First-principles data

- monoclinic tin tungsten oxide Sn2WO5 in P21/c, H at an interstitial site: the study of a defect in HSE06 (with r2SCAN+rVV10's lattice and size correction) HSE06 acceptor ionisation energy of the defect, measured from the top of the valence band 2.67 eV, ionisation energy of the defect's deepest level with respect to the nearer band edge (HSE06) 0.86 eV, depth of the hydrogen interstitial donor level below the conduction band edge, from HSE06 0.86 eV, HSE06 formation energy of H_i⁺ at the VBM (H2 gas reference) -0.90 eV
- tetragonal cadmium indium tin arsenide CdIn2SnAs4 in I-42m, Zn-on-In substitution: a hydrogen-like model (on r2SCAN's band mass) (remark: a hydrogen-like estimate) HSE06 acceptor ionisation energy of the defect, measured from the top of the valence band 0.01 eV, ionisation energy of the defect's deepest level with respect to the nearer band edge (HSE06) 0.01 eV
- monoclinic HfSe2S in P21/m, Hf vacancy: the study of a defect in HSE06 (with r2SCAN+rVV10's lattice and size correction) HSE06 acceptor ionisation energy of the defect, measured from the top of the valence band 0.80 eV
- rhombohedral CdGa4P4S in R3m, O-on-P substitution: the study of a defect in HSE06 (with r2SCAN's lattice and size correction) HSE06 acceptor ionisation energy of the defect, measured from the top of the valence band 1.35 eV, ionisation energy of the defect's deepest level with respect to the nearer band edge (HSE06) 1.00 eV, E_C − E_D for O (HSE06) 1.00 eV
- orthorhombic Nd3S2Br5 in Pnma, Zr-on-Nd substitution: the study of a defect in HSE06 (with r2SCAN+rVV10's lattice and size correction) (remark: 4f levels left out) HSE06 acceptor ionisation energy of the defect, measured from the top of the valence band 3.53 eV, ionisation energy of the defect's deepest level with respect to the nearer band edge (HSE06) 1.28 eV, E_C − E_D of the dopant (HSE06) 1.28 eV
- monoclinic K2Y2B2TeO10 in P21/c, Si-on-B substitution: the study of a defect in HSE06 (on r2SCAN's structures) HSE06 acceptor ionisation energy of the defect, measured from the top of the valence band 3.61 eV, ionisation energy of the defect's deepest level with respect to the nearer band edge (HSE06) 1.48 eV, E_C − E_D of the dopant (HSE06) 1.48 eV
- triclinic Sb8Se9S3 in P-1, Co at an interstitial site: the study of a defect in HSE06 (with r2SCAN+rVV10's lattice and size correction) HSE06 acceptor ionisation energy of the defect, measured from the top of the valence band 1.53 eV
- rhombohedral CdAlSbS in R3m, Cr-on-Cd substitution: the study of a defect in HSE06 (with r2SCAN+rVV10's lattice and size correction) HSE06 acceptor ionisation energy of the defect, measured from the top of the valence band 0.88 eV, ionisation energy of the defect's deepest level with respect to the nearer band edge (HSE06) 0.21 eV
- monoclinic Bi3SbTe6 in P21/m, Na-on-Bi substitution: the study of a defect in HSE06 (with r2SCAN+rVV10's lattice and size correction) HSE06 acceptor ionisation energy of the defect, measured from the top of the valence band 0.23 eV, ionisation energy of the defect's deepest level with respect to the nearer band edge (HSE06) 0.23 eV
- tetragonal Cd2SnSiP4 in I-4, Co-on-Cd substitution: the study of a defect in HSE06 (with r2SCAN's lattice and size correction) HSE06 acceptor ionisation energy of the defect, measured from the top of the valence band 1.62 eV, ionisation energy of the defect's deepest level with respect to the nearer band edge (HSE06) 0.33 eV
- monoclinic Cu2Ga2Te3S in C2, N at an interstitial site: the study of a defect in HSE06 (with r2SCAN+rVV10's lattice and size correction) HSE06 acceptor ionisation energy of the defect, measured from the top of the valence band 0.83 eV, ionisation energy of the defect's deepest level with respect to the nearer band edge (HSE06) 0.72 eV
- ferroelectric orthorhombic ZrO2, Nb-on-Zr substitution: the study of a defect in HSE06 (with r2SCAN's lattice and size correction) HSE06 acceptor ionisation energy of the defect, measured from the top of the valence band 4.25 eV, ionisation energy of the defect's deepest level with respect to the nearer band edge (HSE06) 1.81 eV, E_C − E_D of the dopant (HSE06) 1.81 eV
- K2PtSe2 in Immm, As on Se's site: the study of a defect in HSE06 (on r2SCAN+rVV10's structures) HSE06 acceptor ionisation energy of the defect, measured from the top of the valence band 1.33 eV, ionisation energy of the defect's deepest level with respect to the nearer band edge (HSE06) 0.67 eV
- triclinic cesium molybdenum oxide Cs2Mo4O13 in P-1, F-on-O substitution: the study of a defect in HSE06 (with r2SCAN+rVV10's lattice and size correction) HSE06 acceptor ionisation energy of the defect, measured from the top of the valence band 4.24 eV, ionisation energy of the defect's deepest level with respect to the nearer band edge (HSE06) 1.75 eV, E_C − E_D of the dopant (HSE06) 1.75 eV
- delta-CaTeO3, F-on-O substitution: the study of a defect in HSE06 (with r2SCAN+rVV10's lattice and size correction) HSE06 acceptor ionisation energy of the defect, measured from the top of the valence band 2.94 eV, ionisation energy of the defect's deepest level with respect to the nearer band edge (HSE06) 1.92 eV, E_C − E_D of the dopant (HSE06) 1.92 eV
- FeSi-type RuSi in P213, Ru vacancy: a hydrogen-like model (on r2SCAN's band mass) (remark: a hydrogen-like estimate) HSE06 acceptor ionisation energy of the defect, measured from the top of the valence band 0.01 eV, ionisation energy of the defect's deepest level with respect to the nearer band edge (HSE06) 0.04 eV
- hexagonal Sb2Si3O9 in P63/m, P-on-Si substitution: the study of a defect in HSE06 (with r2SCAN+rVV10's lattice and size correction) HSE06 acceptor ionisation energy of the defect, measured from the top of the valence band 4.11 eV, ionisation energy of the defect's deepest level with respect to the nearer band edge (HSE06) 1.45 eV, E_C − E_D of the dopant (HSE06) 1.45 eV
- rhombohedral scandium iridium oxide Sc3IrO6 in R-3, F at an interstitial site: the study of a defect in HSE06 (with r2SCAN's lattice and size correction) HSE06 acceptor ionisation energy of the defect, measured from the top of the valence band 0.64 eV, ionisation energy of the defect's deepest level with respect to the nearer band edge (HSE06) 0.64 eV
- Tl5Al3Se8 in P-42m, interstitial H: the study of a defect in HSE06 (with r2SCAN+rVV10's lattice and size correction) HSE06 acceptor ionisation energy of the defect, measured from the top of the valence band 0.98 eV, ionisation energy of the defect's deepest level with respect to the nearer band edge (HSE06) 0.11 eV, depth of the hydrogen interstitial donor level below the conduction band edge, from HSE06 0.11 eV, HSE06 formation energy of H_i⁺ at the VBM (H2 gas reference) 0.68 eV
- Sc6WO12 in R-3, Sn on Sc's site: the study of a defect in HSE06 (with r2SCAN's lattice and size correction) HSE06 acceptor ionisation energy of the defect, measured from the top of the valence band 4.69 eV, ionisation energy of the defect's deepest level with respect to the nearer band edge (HSE06) 1.00 eV, E_C − E_D for Sn (HSE06) 1.00 eV
- rhombohedral magnesium aluminum sulfide MgAl2S4 in R-3m, Br-on-S substitution: the study of a defect in HSE06 (with r2SCAN+rVV10's lattice and size correction) HSE06 acceptor ionisation energy of the defect, measured from the top of the valence band 2.46 eV, ionisation energy of the defect's deepest level with respect to the nearer band edge (HSE06) 0.57 eV, E_C − E_D for Br (HSE06) 0.57 eV
- fergusonite YNbO4 in C2/c, Zr on Y's site: the study of a defect in HSE06 (with r2SCAN's lattice and size correction) HSE06 acceptor ionisation energy of the defect, measured from the top of the valence band 4.47 eV, ionisation energy of the defect's deepest level with respect to the nearer band edge (HSE06) 1.01 eV, E_C − E_D for Zr (HSE06) 1.01 eV
- monoclinic Be2Ge2As3P in C2, Ti-on-Ge substitution: the study of a defect in HSE06 (with r2SCAN's lattice and size correction) HSE06 acceptor ionisation energy of the defect, measured from the top of the valence band 0.77 eV, ionisation energy of the defect's deepest level with respect to the nearer band edge (HSE06) 0.55 eV
- Ba5Nb2O10 in Cmc21, interstitial H: the study of a defect in HSE06 (with r2SCAN's lattice and size correction) HSE06 acceptor ionisation energy of the defect, measured from the top of the valence band 3.38 eV, ionisation energy of the defect's deepest level with respect to the nearer band edge (HSE06) 1.04 eV, depth of the hydrogen interstitial donor level below the conduction band edge, from HSE06 1.04 eV, HSE06 formation energy of H_i⁺ at the VBM (H2 gas reference) -2.57 eV